Simulation summary

Compound  Space group  Functional  Remark  Net moment [μB/atom]
GeTe₃Tl₃  P1̄, no. 2  r²SCAN+rVV10  -  0.00
DyP₂Pt₈  C2/m, no. 12  r2SCAN  4f moments left out  0.00
Ni₆Y₃Zn₂  Im3̄m, no. 229  r2SCAN  -  0.00
Ba₃N₄W  Pbca, no. 61  r2SCAN  -  0.00
Bi₂LaMg  P4/nmm, no. 129  PBEsol  -  0.00
AgLa₄Te₃  P2/c, no. 13  r2SCAN  -  0.00
Bi₃SbTe₂  C2/c, no. 15  rev-vdW-DF2  -  0.00
orthorhombic indium orthovanadate  -  r²SCANh  -  0.00
tungsten(IV) sulfide (WS₂)  R3m, no. 160  HSE06+D3  -  0.00
Cu2ZnSiS4  Pc  r²SCAN+rVV10  -  0.00
Ge₂LaNi₅  Immm, no. 71  r2SCAN  -  0.00
Zr3Ir  I-42m  r2SCAN  -  0.06
perovskite sodium metaantimonate  -  r2SCAN  -  0.00
In₂S₃SeZn  P2/m, no. 10  r²SCAN+rVV10  -  0.00
AsSbSe₃  P2₁/c, no. 14  r²SCAN+rVV10  -  0.00
Ca₄CdTl₃  I4/mmm, no. 139  r2SCAN  -  0.00